{"formula": "chalcopyrite GaAlAs2", "sg": "I-42d", "xc": "PET-OMat-S (machine-learned potential)", "volume per atom [Å³ per atom]": 23.7}
{"formula": "Cd1 Hg2 Se5 Zn2", "sg": "R3m, no. 160", "case": "+1.2% biaxial strain parallel to (0001)", "xc": "HSE", "calculated E_gap [eV]": 0.80}
{"formula": "Bi1 Cu2 La1 O2 S2", "sg": "P4mm, no. 99", "xc": "GGA-PBEsol", "compression modulus [GPa]": 94}
{"formula": "RhCu2Al3", "sg": "P-3m1", "xc": "HSE03+SOC", "volume per atom [Å³ per atom]": 13.2}
{"formula": "Mg3Zn2S3Se2", "sg": "R3m", "xc": "CAM-B3LYP", "calculated E_gap [eV]": 5.78}
{"formula": "Al3 As1 P2", "sg": "I-4m2, no. 119", "case": "P = 2 GPa", "xc": "r²SCAN", "remark": "without LO-TO splitting", "top zone-centre optical mode [1/cm]": 459}
{"formula": "As1 Bi1 Lu2", "sg": "R-3m, no. 166", "xc": "MACE-MPA-0 (machine-learned potential)", "single-crystal elastic constant C44 [GPa]": 52.09, "ν_VRH": 0.264, "longitudinal wave velocity of the polycrystalline aggregate [km s⁻¹]": 3.380, "polycrystalline transverse sound velocity [km s⁻¹]": 1.914, "Debye temperature (elastic) [K]": 213.1}
{"formula": "hexagonal GeSb₄Te₇", "case": "ε_[11-20] = -0.75%, uniaxial", "xc": "MGGAC", "calculated minimum vertical band gap [eV]": 0.407}
{"formula": "CaO2", "sg": "Immm", "xc": "DD-RSH-CAM", "calculated minimum vertical band gap [eV]": 7.167}
{"formula": "ordered MgSe₀.₅Te₀.₅", "sg": "R-3m, no. 166", "case": "-2.4% biaxial strain parallel to (0001)", "xc": "r²SCAN", "cell length a [angstrom]": 3.940, "c-axis lattice parameter [angstrom]": 20.06, "density [g/cm^3]": 4.715, "mean nearest-neighbour (NN) spacing [angstrom]": 2.791, "distance from magnesium to the closest atom in its first coordination shell [angstrom]": 2.757, "longest Mg bond length in the first coordination shell [angstrom]": 2.892}
{"formula": "K2InBiCl6", "sg": "R3", "xc": "SevenNet-l3i5 (machine-learned potential)", "compression modulus [GPa]": 14}
{"formula": "Cs2 Na1 Nb1 Se4", "sg": "I-42m, no. 121", "xc": "r²SCAN", "low-frequency dielectric constant": 7.7}
{"formula": "Ba2FeH6", "sg": "Fm-3m", "xc": "r²SCAN", "wavenumber of the lowest-lying optical phonon at the Brillouin zone centre (negative if imaginary) [1/cm]": 104.3}
{"formula": "Ba1 K2 Mo2 O8", "sg": "R-3m, no. 166", "case": "ε_[1-100] = -1%, uniaxial", "xc": "r²SCAN", "cell length a [angstrom]": 5.961, "c-axis lattice parameter [angstrom]": 21.45, "density [g/cm^3]": 4.012, "mean nearest-neighbour (NN) spacing [angstrom]": 1.984, "distance from potassium to the closest atom in its first coordination shell [angstrom]": 2.690, "longest K bond length in the first coordination shell [angstrom]": 3.126}
{"formula": "Ba1 Cu1 La1 O4", "sg": "I4mm, no. 107", "xc": "WC", "volume per atom [Å³ per atom]": 13.8}
{"formula": "Hf3 In1 N1", "sg": "Pm-3m, no. 221", "case": "constrained to the Ti₃InN lattice", "xc": "GGA-PBEsol", "remark": "without LO-TO splitting", "top zone-centre optical mode [1/cm]": 703}
{"formula": "Be1 Li2 Se4 Sn1", "sg": "I-4, no. 82", "xc": "SCAN0", "calculated minimum vertical band gap [eV]": 3.692}
{"formula": "LuH2O2Cl", "sg": "P21/m", "xc": "GGA-PBEsol", "wavenumber of the lowest-lying optical phonon at the Brillouin zone centre (negative if imaginary) [1/cm]": 98.87}
{"formula": "Mo1 P2", "sg": "C2/m, no. 12", "case": "constrained to the NbP₂ lattice", "xc": "HSE", "wavenumber of the lowest-lying optical phonon at the Brillouin zone centre (negative if imaginary) [1/cm]": 169.7}
{"formula": "Al2 La6 N1 O1", "sg": "Fm-3m, no. 225", "xc": "DFT-LDA", "ΔH_f [eV/atom]": -1.19}
{"formula": "fluorite-type SrCl₂", "xc": "HISS+SOC", "calculated minimum vertical band gap [eV]": 7.444, "lab value": "band gap 7.5 eV"}
{"formula": "S3 Zr1", "sg": "P2₁/m, no. 11", "case": "ε_[100] = +2%, uniaxial", "xc": "DFT-LDA", "wavenumber of the lowest-lying optical phonon at the Brillouin zone centre (negative if imaginary) [1/cm]": 79.17}
{"formula": "Ge1 Ni2 Zn2", "sg": "P-3m1, no. 164", "xc": "HSEsol", "wavenumber of the lowest-lying optical phonon at the Brillouin zone centre (negative if imaginary) [1/cm]": 130.8}
{"formula": "CaCo2Ge2", "sg": "I4/mmm", "xc": "optB88-vdW", "remark": "doubtful: it includes the strain energy of another functional's geometry", "ΔH_f [eV/atom]": -0.47}